crystal & system & theory & remark & result \\
\hline
CH₃NH₂* → CH₂NH₂* + H* on the Si-terminated tetragonal MoSi₂(112) surface & - & rev-vdW-DF2 & not checked against measurements & surface reaction energy ΔE, each adsorbate in its own cell 0.04 eV \\
Si DB (SiO2≡Si•) near the SiO₂/strained Si₀.₇₅Ge₀.₂₅(110) interface (Si₀.₇₅Ge₀.₂₅ lattice-matched to Si) & 1.4 Å into the amorphous SiO2 from interface 1, total charge 0, reaction: Si• + H2O → Si-OH + H & r2SCAN+rVV10 & one path at one site in one model; the released atom ends up bonded, not free; an end point may not be fully relaxed; more than one step, with one saddle converged; the path dips below its start; not checked against measurements & forward activation energy 0.40 eV \\
the aqueous cleavage of the Si-O bond of SiF2-O in the ring SiF2O(SiH2O)4 (a cluster model of SiO2) by HF with H3O⁺ & 3 further explicit waters, etchant at 1 mol/L, its parts already together, associative path & PBE0-D3(BJ)/SMD//B3LYP-D4 & this method missed its lab check; the change with temperature is unreliable & log10 of the per-bond transition state theory rate in s⁻¹ at 80 °C with 1 M preformed etchant complex 2.9 \\
alpha-alumina & Ca substituting for Al paired with interstitial H, charge +1, C1 symmetry, local vibrational mode: the 2nd highest of 3, a bend or wag of H across its bond to O & DFT (r2SCAN) & - & fractional contribution of the defect's hydrogen atom to the kinetic energy of the mode 0.97; vibration angle of the defect's H atom with respect to the c-axis 60 degrees \\